Simulation summary

dissociation of adsorbed Ta(NH2)Br to adsorbed TaBr and NH2 on N-terminated ε-TaN(10-11) | rev-vdW-DF2 (remark: this method missed its lab check) | activation energy (Ea) relative to the adsorbed reactant state 0.69 eV
Hf0.5Zr0.5O2 in the tetragonal P42/nmc structure with Sc replacing 6.25% of the cations, charge-balanced by vacancies on 1.56% of the O sites, Hf15Zr15Sc2O63 SQS supercell, one configuration, matched to the polar phase's (001) plane at -3% biaxial strain, own lowest-energy orientation | LDA (remark: not checked against measurements) | smallest of the three pseudocubic lattice parameters 4.846 angstrom | second-longest pseudocubic lattice parameter 5.031 angstrom | pseudocubic long-axis length 5.129 angstrom
zinc-blende GeSi (space group #216), point defect Fe_{Ge}, ordered host, 1×10²⁰ defects per cm³ in charge state 0 | r2SCAN + T-matrix and Boltzmann transport (remark: this method missed its lab check; the real, disordered material conducts heat much less well) | 300 K lattice thermal conductivity with phonon MFPs boundary-limited to 20 nm 9.20 W/(m·K) | 300 K lattice thermal conductivity with phonon MFPs boundary-limited to 100 nm 22.6 W/(m·K) | 300 K lattice thermal conductivity with phonon MFPs boundary-limited to 1000 nm 48.5 W/(m·K)
a-SiO2 (4.1 OH/nm²), reaction Mo(CO)6 → Mo(CO)5* + CO at a full inhibitor layer of 1,3-dimethylimidazol-2-ylidene (bound by IMe + H* → C5H9N2*; 0.7 per nm²), A = 1.45 nm², P = 10 Pa | transition-state theory on optB88-vdW//r2SCAN+rVV10 (remark: not checked against measurements; an unconfirmed saddle; one patch of a glass that a learned potential made; the slab has a lower form; with estimated vibrations) | activation energy of the reaction from the adsorbed state, from the local Arrhenius slope at 250 °C 1.02 eV | log10 of the rate constant from the adsorbed state in s⁻¹ at 250 °C 2.6 | lg(k_rev/s⁻¹), T = 250 °C 4.7 | log10 of the probability of reaction per gas-surface collision at 250 °C -7.8
(0001) surface of β-Si3N4 bearing 6.0 NH2 and 6.0 NH per nm², after 6.0 NH2 per nm² were replaced by F, reaction NH2(surface) + 1/2 F2(g) → F(surface) + 1/2 N2(g) + H2(g), 1.50 nm² slab cell | rev-vdW-DF2//r2SCAN+rVV10 (remark: not checked against measurements) | average reaction energy from zero to this coverage -2.79 eV
single gas-phase pair of neutral Zn and W atoms, lowest electronic state found, unrestricted calculation | scalar-relativistic MP2 (remark: unlike r2SCAN's) | number of unpaired electrons (nα − nβ) at r = 1.2 Å 4
magnesia (MgO), point defect Co_{Mg}, uncharged, 3 unpaired e⁻ | HSE06 (partly with r2SCAN force constants) + T-matrix (remark: not checked against measurements; leaves out scattering by the defect's spin or reorientation) | ν_res for phonon scattering 5.2 THz
2H-molybdenum diselenide, point defect As_{Se}, Δμi = 0 for all elements, relative to the elemental phases | r2SCAN+rVV10 with HSE06 band edges (remark: not checked against measurements) | defect formation energy E^f for a mid-gap Fermi level 1.10 eV | equilibrium charge state for a mid-gap Fermi level -1 e
gallium(III) phosphide (GaP) (space group #216), S solute atom at an P lattice site, coherent TB on (111),, rotational twin, charge state +1 | r2SCAN (VASP) | net atomic charge of S from Bader analysis, site nearest the fault plane -0.9 e | distance from S on the site closest to the fault plane to its nearest Ga neighbor 2.457 angstrom | S off-site displacement (site nearest the fault plane) 0.00 angstrom | Bader charge of S far from the fault -0.9 e | shortest nearest-neighbour distance d(S–Ga) at a site remote from the fault 2.457 angstrom | S off-site displacement (far from the fault plane) 0.00 angstrom
gas-phase reaction Si(CH3)3(OCH3) + C6H5OH → Si(CH3)3(OC6H5) + CH3OH, second reactant: a molecular model of a phenolic hydroxyl; surface modeled: an oxidised carbon mask, or a resist | ωB97M-V//ωB97X-D3(BJ) (remark: not checked against measurements) | reaction enthalpy ΔHr (298 K) 0.2 kJ mol⁻¹ | Gibbs free energy of the products relative to the reactants at 100 °C and 1 bar 7.1 kJ mol⁻¹ | Gibbs free energy of the products relative to the reactants at 200 °C and 1 bar 9.4 kJ mol⁻¹ | Gibbs free energy of the products relative to the reactants at 300 °C and 1 bar 11.9 kJ mol⁻¹ | Gibbs free energy of the products relative to the reactants at 400 °C and 1 bar 14.4 kJ mol⁻¹
aluminum nitride (AlN), point defect C_{i}, charge +4, C3v symmetry, atom: the defect's C, with 3 N and 3 Al as neighbours | r2SCAN | largest principal self-force constant with all other atoms frozen 50.8 eV/Å² | self-force constant along the middle principal axis with the rest of the lattice frozen 50.6 eV/Å² | lowest eigenvalue of the single-atom Hessian (all other atoms frozen) 22.9 eV/Å²
amorphous InGaZnO4 cooled from the melt at 270 K/ps, O atom (bonded to 4 Zn; 2.85 Å from the defect) at an O vacancy (charge 0; the missing O was bonded to 2 In and 2 Zn; nearest metals Zn at 1.7 Å, In at 1.9 Å, In at 2.1 Å, Zn at 2.6 Å and Zn at 3.2 Å) | LAK on r2SCAN geometries (remark: such values missed their lab check; a learned potential made the glass) | NQCC C_Q for ¹⁷O 2.92 MHz